Calculated properties

Crystal; Symmetry; System; Theory; Remark; Formation energy with the Fermi level at midgap [eV]
ilmenite-type LiNbO3; R-3; Mg on Li's site, in the growth that favours it most; r2SCAN with HSE06 band edges; further charges may be stable; -0.36